Computed values

Task: estimate the binary-encounter-Bethe (BEB) theory on Hartree-Fock orbitals with an ωB97M-V threshold result for gaseous RuMe(CO) (name: carbonyl(methyl)ruthenium) (remark: not checked against measurements; Hartree-Fock's electronic state may differ from DFT's).
Answer: total cross section for ionization by electron impact at 50 eV 11.3 Å², total cross section for ionization by electron impact at 70 eV 12.0 Å², total cross section for ionization by electron impact at 100 eV 11.8 Å², total cross section for ionization by electron impact at 200 eV 9.64 Å², total cross section for ionization by electron impact at 500 eV 5.81 Å² and total cross section for ionization by electron impact at 1000 eV 3.56 Å²

Task: estimate the binary-encounter-Bethe (BEB) theory on Hartree-Fock orbitals with an ωB97M-V threshold result for gaseous GaEtCl (name: chloro(ethyl)gallium) (remark: not checked against measurements).
Answer: total cross section for ionization by electron impact at 50 eV 11.3 Å², total cross section for ionization by electron impact at 70 eV 11.9 Å², total cross section for ionization by electron impact at 100 eV 11.5 Å², total cross section for ionization by electron impact at 200 eV 9.06 Å², total cross section for ionization by electron impact at 500 eV 5.42 Å² and total cross section for ionization by electron impact at 1000 eV 3.35 Å²

Task: estimate the binary-encounter-Bethe (BEB) theory on Hartree-Fock orbitals with an ωB97M-V threshold result for gaseous InMe2(NEtMe) (name: (ethylmethylamido)dimethylindium) (remark: not checked against measurements).
Answer: total cross section for ionization by electron impact at 50 eV 19.6 Å², total cross section for ionization by electron impact at 70 eV 20.8 Å², total cross section for ionization by electron impact at 100 eV 20.3 Å², total cross section for ionization by electron impact at 200 eV 16.3 Å², total cross section for ionization by electron impact at 500 eV 9.70 Å² and total cross section for ionization by electron impact at 1000 eV 5.92 Å²

Task: estimate the binary-encounter-Bethe (BEB) theory on Hartree-Fock orbitals with an ωB97M-V threshold result for gaseous Ru(N2) (name: (dinitrogen)ruthenium) (remark: not checked against measurements; Hartree-Fock's electronic state may differ from DFT's).
Answer: total cross section for ionization by electron impact at 50 eV 9.82 Å², total cross section for ionization by electron impact at 70 eV 10.3 Å², total cross section for ionization by electron impact at 100 eV 10.0 Å², total cross section for ionization by electron impact at 200 eV 8.17 Å², total cross section for ionization by electron impact at 500 eV 4.93 Å² and total cross section for ionization by electron impact at 1000 eV 3.02 Å²